Computed values

Formula, System, Functional, net upward shift of the molybdenum atom 15.27 fs into the trajectory [Å], net upward shift of the molybdenum atom 31.71 fs into the trajectory [Å], net upward shift of the molybdenum atom 48.55 fs into the trajectory [Å], net upward shift of the molybdenum atom 68.2 fs into the trajectory [Å], net upward shift of the molybdenum atom 93.46 fs into the trajectory [Å], net upward shift of the molybdenum atom 127.15 fs into the trajectory [Å]
"initially bare Mo(100), then modified (added N: 1.3 per nm²)", "recoil ejection of Mo from the surface, kick along the outward normal to the Mo atom, which has 9 Mo-Mo and 1 Mo-N bonds to the surface and lies 0.60 Å below the highest atom, 0.79 nm² cell at 0 K, one trajectory after a recoil of 6.792 eV", r2SCAN molecular dynamics, 0.55, 1.08, 1.56, 2.03, 2.52, 3.02